solution reaction H2O + TiF3(OSi(OH)3) → Si(OH)4 + TiF3(OH) (solvent: water), undissociated molecules at 1 mol/L in pure water, no explicit solvent by r2SCAN-D4/SMD//B3LYP-D4 (remark: checked against only a few measurements) -> Gibbs free energy of reaction at 25 °C -0.6 kJ/mol
AlOs (Pm-3m), interstitial iodine (I_i) diffusion, at rest I takes a site of Al and pushes that atom out by r2SCAN + harmonic transition-state theory (remark: not checked against measurements; the lowest interstitial has a host atom off its site, which may take a high barrier to reach; the small cell strains the interstitial, raising its energy; the small cell strains the saddle, raising its energy; one saddle of the network is mostly a move of host atoms, with an assumed prefactor; most of the impurity would be trapped at vacancies, so a measured diffusivity would be lower; reaching this path from the most stable site may cost more) -> log10 diffusivity (m²/s, T = 100 °C) -23.5, log10 diffusivity (m²/s, T = 400 °C) -16.4, log10 diffusivity (m²/s, T = 800 °C) -13.1, effective activation energy of diffusivity, −kB d(ln D)/d(1/T), at 400 °C 1.18 eV, common logarithm of the diffusion frequency factor D₀ in m²/s at 400 °C -7.5
fivefold site on the (01-12) surface of CrF3, reaction CrCl* + F* + SiCl4(g) → CrCl2* + SiFCl3(g) at a top Cr atom (originally bonded to 5 F), 1.27 nm² cell by r2SCAN+rVV10 (remark: not checked against measurements; a state may be metastable) -> energy change on ligand uptake -0.37 eV
amorphous indium zinc oxide with an atomic In:Zn ratio of 1:1, O atom (neighbours Zn at 1.97 Å (which has 4 O), In at 2.09 Å (4 O), In at 2.16 Å (6 O), Zn at 2.23 Å (4 O); 2.84 Å from the defect) at an O vacancy (charge 0; the missing O was bonded to 3 In; nearest metals In at 2.0 Å, In at 2.3 Å, In at 2.6 Å, Zn at 3.2 Å and Zn at 3.3 Å) by HSE06 on r2SCAN geometries (remark: such values missed their lab check; a learned potential made the glass; it may ionize in a larger cell) -> ¹⁷O NMR quadrupolar coupling parameter C_Q 3.19 MHz, η (EFG) 0.67
ordered Hf0.5Zr0.5O2 (Pc), strontium-for-hafnium substitution (Sr_Hf), net spin 1 μB at charge -1 and 0 μB at charge -2 by DD-r2SCAN (remark: one charge is never the lowest (negative U); such values missed their lab check) -> effective vibrational quantum ħΩ at charge -1 along the generalized coordinate Q between charge states -1 and -2 32 meV, E(q = -2, Req of q = -1) − E(q = -2, Req of q = -2) 1.69 eV, mean number of phonons emitted (Huang–Rhys factor) on relaxing in charge state -2 from the charge -1 geometry 46, effective vibrational quantum ħΩ at charge -2 along the generalized coordinate Q between charge states -1 and -2 33 meV, spectral width of the emission at T = 0 K (e⁻ capture, initial q = -1) 0.65 eV
antiparallel bilayer of CdI2-type CaBr2 in AbC CbA stacking, sites lettered from the bottom, anions in capitals by LDA (remark: not checked against measurements) -> stacking energy with respect to AbC AcB 52.44 meV per unit cell, vertical distance between the nearest atomic planes of adjacent layers 3.716 angstrom
CoSi (P213), interstitial N, under 1 bar each of NH3 and H2, if no compound forms by r2SCAN+rVV10 on rescaled r2SCAN geometries (remark: not checked against measurements) -> base-10 logarithm of the solid solubility of nitrogen at 100 °C in atoms per matrix atom -46.3, base-10 logarithm of the solid solubility of nitrogen at 400 °C in atoms per matrix atom -25.1, base-10 logarithm of the solid solubility of nitrogen at 800 °C in atoms per matrix atom -15.1
rutile TiO2 (P42/mnm), iridium-for-titanium substitution (Ir_Ti), net spin 1 μB at charge 0 and 0 μB at charge -1 by r²SCAN (remark: depends on the cell's size; such barriers missed their lab check, and real ones can be far lower) -> electron capture barrier Eb (classical, CCD, initial charge state q = 0) 0.11 eV, ΔEb for e⁻ capture (Marcus), initial charge state 0 0.10 eV
gaseous MoCl(NCMe), name: (acetonitrile)chloromolybdenum by PBE0-D3(BJ)//ωB97X-D3(BJ) (remark: not checked against measurements; a ground state's spin is unsure; the ion may have a lower form) -> adiabatic electron affinity (anion optimises to a rearranged structure) 1.52 eV
non-crystalline In–Ga–Zn oxide with [In]:[Ga]:[Zn] = 3:1:1, Zn atom (bonded to 4 O; 3.85 Å from the defect) at an O vacancy holding two H (charge 0; as two H on metals; the missing O was bonded to 1 In and 2 Ga; nearest metals Ga at 2.0 Å, Ga at 2.2 Å, In at 2.7 Å, In at 3.4 Å and In at 3.6 Å) by r²SCAN (remark: not checked against measurements; a learned potential made the glass; with the core hole its sign may differ) -> initial-state Zn 1s binding energy relative to the average for zinc in the defect-free film -0.21 eV, Zn 1s binding energy shift in the initial-state approximation, relative to the same atom without the defect 0.14 eV
GeSe in non-crystalline form, reaction Ge-Ge + H2 → Ge-H + H-Ge of one molecule with one Ge-Ge bond, at one 2.52 Å bond picked as typical, with the attacked Ge bonded to 4 Ge, and the leaving Ge to 2 Se and 2 Ge at angles of 85°, 114° and 120° to the bond, before the molecule comes by r2SCAN+rVV10 (remark: a learned potential made the glass) -> net charge on the attacked Ge by Bader partitioning 0.08 e, partial charge (Bader) on the leaving Ge 0.54 e
amorphous gallium zinc oxide with an atomic Ga:Zn ratio of 1:2, O atom (bonded to 4 Zn; 3.03 Å from the defect) at interstitial H (charge -1; as H on metal; nearest metals Zn at 1.7 Å, Ga at 1.7 Å, Zn at 2.7 Å, Zn at 3.0 Å and Zn at 3.1 Å) by HSE06 on r2SCAN geometries (remark: such values missed their lab check; a learned potential made the glass; usually not the lowest form at this charge) -> ¹⁷O NMR quadrupolar coupling parameter C_Q 4.62 MHz
h-BN, carbon-for-boron substitution (C_B), net spin 0 μB at charge +1 and 1 μB at charge 0 by HSE06 + one-dimensional multiphonon theory (remark: other routes probably dominate; such values missed their lab check badly, and real capture can be far faster) -> direct nonradiative multiphonon electron capture cross section at room temperature, initial charge state +1 2.1e-18 cm², direct nonradiative multiphonon electron capture cross section at T = 150 K, initial charge state +1 3.9e-18 cm², direct nonradiative multiphonon electron capture cross section at T = 450 K, initial charge state +1 1.6e-18 cm², direct multiphonon electron capture coefficient at room temperature for the defect in charge state +1 2.2e-11 cm³/s, Eσ for electron capture near 300 K, initial charge state q = +1 -0.02 eV
O-covered Mo(110) (0.50 ML, threefold sites, 2×1), C atom (in C6H14N; bonded to H, N and 2 C; C-N 1.49 Å, C-C 1.53 to 1.54 Å) of the adsorbed product of the step SiH3(NiPr2) → SiH3* + NiPr2*, coverage 0.89 per nm² by PBEsol ΔSCF on r2SCAN+rVV10 geometries (remark: its lab check passed, but had no case like this; the product may have lower forms) -> EB(C 1s) (EF = 0, calibrated to one experimental line) 285.25 eV
Pmc21 MgZnO2 doped with 1.3×10^21 cm^-3 Ta on Mg sites (6.25% substitution), ordered alloy, periodic array of neutral dopants, at the undoped r2SCAN lattice, site symmetry 1, no spin-orbit coupling by r²SCAN (remark: not checked against measurements; another form is close in energy, and other methods may prefer it) -> average energy above the valence band maximum of the Ta d level in the conduction band 4.84 eV, bottom of the Ta d level in the conduction band, measured from the valence band maximum 4.39 eV, top of the Ta d states in the conduction band, measured from the valence band maximum 5.31 eV, degree of filling of the Ta d-derived band lying in the conduction band 0.0 %, weight on the Ta site of the Ta d level in the CB 54 %
pristine InP(110), C atom (bonded to 3 H and C; one of 2 alike) of intact adsorbed iPrOH, coverage 0.68 per nm² by r2SCAN on r2SCAN+rVV10 geometries -> ground-state Bader charge of C -0.03 e, Bader charge of C with the core hole (hole charge included) -1.14 e, screening electrons gained by the adsorbate with the core hole (Bader count, which overstates charge transfer) 0.12, max–min spread in initial-state C 1s chemical shifts among like atoms 0.05 eV
amorphous In-Ga oxide (In:Ga = 3:1), O atom (bonded to 1 In and 2 Ga at 1.80 to 2.09 Å), defect-free, quenched sample 7 by HSE06 on r2SCAN geometries (remark: such values missed their lab check; a learned potential made the glass) -> ¹⁷O NMR quadrupolar coupling parameter C_Q 4.03 MHz
Pt(111) (clean surface), C atom (in C12H9Co2O6; bonded to C and 2 Co, and to Pt of the surface) of reacted dicobalt hexacarbonyl tert-butylacetylene (split into C12H9Co2O6 (on Pt) and H (on Pt)), coverage 0.94 per nm² by r2SCAN ΔSCF on r2SCAN+rVV10 geometries (remark: its lab check passed, but had no case like this; other products may be lower) -> EB(C 1s) (EF = 0, calibrated to one experimental line) 283.31 eV
non-crystalline In–Ga–Zn oxide with [In]:[Ga]:[Zn] = 10:1:1, O atom (bonded to 3 In and 1 Ga; 3.59 Å from the defect) at interstitial H (charge -1; as H on metal; nearest metals In at 1.8 Å, Zn at 2.7 Å, In at 2.9 Å, In at 3.3 Å and Ga at 3.3 Å) by r²SCAN (remark: not checked against measurements; a learned potential made the glass; the structure isn't a minimum in HSE06; usually not the lowest form at this charge; without the cell's charged background, about 0.2 eV higher per unit of positive charge; with the core hole its sign may differ) -> initial-state O 1s binding energy relative to the average for oxygen in the defect-free film 0.06 eV, O 1s binding energy shift in the initial-state approximation, relative to the same atom without the defect -0.03 eV
gas-phase insertion reaction of GeH2 with B(CH3)3 giving CH3B(CH3)GeH2CH3 by transition-state theory with Eckart tunneling on PW6B95-D3(BJ)//ωB97X-D3(BJ) (remark: the same calculation in ωB97M-V missed its lab check on rates; overstated, as the saddle lies below the reactants; may be far slower at low pressure) -> log10 rate constant (cm3 molecule-1 s-1, 100 °C, high-P limit) -9.4, log10 rate constant (cm3 molecule-1 s-1, 200 °C, high-P limit) -9.5, log10 rate constant (cm3 molecule-1 s-1, 300 °C, high-P limit) -10.0, log10 rate constant (cm3 molecule-1 s-1, 400 °C, high-P limit) -10.5
antipolar orthorhombic (Pbca) Hf0.5Zr0.5O2 with La on 12.5% of the cation sites and compensating vacancies on 3.12% of the O sites, clamped to the polar phase's (111) plane at +2% biaxial strain, in its own lowest orientation, one quasi-random Hf14Zr14La4O62 cell by r2SCAN+rVV10 -> average Bader charge of La 2.16 e, average Bader charge of Hf 2.72 e, average Bader charge of Zr 2.67 e, average Bader charge of O -1.36 e
amorphous InGaZnO4 surface with OH at an areal density of 6.9 nm⁻², Al atom (in C2H5Al; bonded to C, and to 3 O of the surface) of the adsorbed product of the step O-H* + O-AlEt2* → (O)2AlEt* + C2H6 (earlier: AlEt3 monomer binds at O-H and loses Et as C2H6), coverage 0.86 per nm² by r2SCAN ΔSCF on r2SCAN+rVV10 geometries (remark: not checked against measurements; one small patch, and a learned potential made the glass; the surface is metastable, as it has a lower form; the product may have lower forms) -> Al 2p3/2 binding energy shift with respect to Al bound to 3 C in gas-phase triethylaluminum -0.90 eV, initial-state part of the Al 2p3/2 shift (relative to Al bonded to 3 C in gaseous AlEt3) 0.05 eV, final-state (screening) part of the Al 2p3/2 shift (relative to Al bonded to 3 C in gaseous AlEt3) -0.95 eV
the reaction HI* → H* + I* on Al-terminated θ-CuAl2(001) precovered with 6.8 I per nm², 1.46 nm² cell by harmonic transition-state theory on rev-vdW-DF2 (remark: this method missed its lab check on clean surfaces' barriers; the surface itself rearranges; the barrier may be too low, as DFT didn't follow the whole path) -> decadic logarithm of the forward rate coefficient in s⁻¹ at 200 °C 5.3, decadic logarithm of the forward rate coefficient in s⁻¹ at 300 °C 6.5, decadic logarithm of the forward rate coefficient in s⁻¹ at 400 °C 7.4, log10 kb (s⁻¹ per site, unit coverages) at 300 °C 6.0, log10 of the unblocked reaction probability per gas-surface encounter at 300 °C (no blocking by the layer) -6.0
ordered Mg0.125Zn0.875Se (F-43m), bismuth-for-selenium substitution (Bi_Se), an ordered alloy, on the 16e site with 4 Zn neighbours at a mean 2.47 Å by DD-RSH-CAM (remark: this method missed its lab check) -> lowest stable charge state -1 e
fluorinated monoclinic HfO2(-111) with 18.3 F per nm², after 4.6 exchanges per nm² of O for 2 F, one impact of a neutral 25 eV Ar atom, incident along the normal, aimed at a point 0.1 Å from the highest Hf atom, on a line that passes 1.35 Å from F 1.2 Å above the top and 1.67 Å from F 1.0 Å above the top, slab at 0 K, depths below the host's highest atom, negative above it by r2SCAN molecular dynamics (remark: the total energy wasn't well conserved; one trajectory, not a mean) -> projectile kinetic energy at 1.2 fs 25.03 eV, projectile kinetic energy at 7.1 fs 24.96 eV, projectile kinetic energy at 13 fs 24.27 eV, projectile kinetic energy at 19 fs 20.67 eV, projectile kinetic energy at 26.8 fs 9.38 eV, projectile kinetic energy at 31.4 fs 1.28 eV
N on Si's site near the interface of pseudomorphic Si0.75Ge0.25 on Si(001), 7.9 Å into the Si0.75Ge0.25 from interface 1, at a site bonded to 1 Ge + 3 Si by r²SCAN (remark: one site in one model; shallow levels aren't counted) -> lowest-energy charge state with the Fermi level at the Si0.75Ge0.25 valence band edge 0.00 e, thermodynamically stable charge state at EF = E_CBM in Si0.75Ge0.25 -1 e
4H-SiC, phosphorus-for-carbon substitution adjacent to a scandium-for-silicon substitution (P_C–Sc_Si), on the quasi-cubic site of C and the quasi-cubic site of Si, net spin 1 μB at charge +1 and 0 μB at charge 0 by DD-r2SCAN -> total mass-weighted distortion ΔQ (+1/0) 0.96 amu^½ Å, maximum ionic displacement between the +1 and 0 charge states 0.11 angstrom
Si dangling bond (backed by three C) with N in place of the Si near the interface of SiO2 on the polar faces of 4H-SiC (model 3), 0.7 Å into the 4H-SiC from interface 1, the Si face, (0001), of 4H-SiC against SiO2 by HSE06 (remark: one site in one model; not checked against measurements) -> passivation reaction energy (negative if exothermic) exchanging atoms with N2 molecules and Si (Fermi level at mid-gap of 4H-SiC) 3.02 eV
W impurity at the fcc-Cu Σ13(431)[-111] STGB, one solute atom per 0.98 nm² by r²SCAN (remark: this method missed its lab check) -> segregation energy at the preferred site with respect to the substitutional position in bulk Cu (negative = exothermic) -0.47 eV
gas-phase ligand exchange ZnCl2 + CH3CH(CH3)OH → Zn(CH3CH(CH3)O)Cl + HCl by collision-limit rate theory on PW6B95-D3(BJ)//ωB97X-D3(BJ) (remark: the same calculation in ωB97M-V missed its lab check on rates; no saddle was found, and the real rate may be far lower) -> log10 rate constant (upper bound, cm3 molecule-1 s-1, 100 °C, high-P limit) -22.1, log10 rate constant (upper bound, cm3 molecule-1 s-1, 200 °C, high-P limit) -19.5, log10 rate constant (upper bound, cm3 molecule-1 s-1, 300 °C, high-P limit) -17.9, log10 rate constant (upper bound, cm3 molecule-1 s-1, 400 °C, high-P limit) -16.7
the aqueous cleavage of the Si-N bond of Si(NH2)2(OH)-NHSiH3 (a cluster model of silicon nitride) by F⁻, 1 further explicit water, etchant at 1 mol/L, associative path by ωB97M-V/C-PCM//B3LYP-D4 (remark: this method missed its lab check; with so few waters the separated reactants lie too high, so the etchant seems too reactive) -> ΔGRC relative to isolated reactants (T = 25 °C) -0.2 kJ/mol, G_rel of the 1st TS (forming Si–F bond, 25 °C, zero at separated reactants) 24.4 kJ/mol, ΔG of the first intermediate (adduct) vs. separated reactants at 25 °C 9.2 kJ/mol, G(TS2) − G(separated reactants) for H transfer at 25 °C 52.9 kJ/mol, Gibbs free energy change from the separated reactants to the second intermediate, an adduct, at 25 °C 57.0 kJ/mol, relative free energy of the product complex (PC) at 25 °C, with the sum of the isolated reactants set to zero 1.9 kJ/mol
amorphous indium zinc oxide with an atomic In:Zn ratio of 1:2, H atom (neighbours Zn at 1.65 Å (which has 3 O), In at 1.95 Å (5 O); nearest O at 2.64 and 2.67 Å) at interstitial H (charge -1; as H on metal; nearest metals Zn at 1.7 Å, In at 2.0 Å, Zn at 2.7 Å, In at 2.8 Å and Zn at 2.9 Å) by r²SCAN (remark: such values missed their lab check, which had only other elements; a learned potential made the glass; usually not the lowest form at this charge; includes a lasting rearrangement of the glass) -> ²H QCC (C_Q) 0.069 MHz, η (EFG) 0.06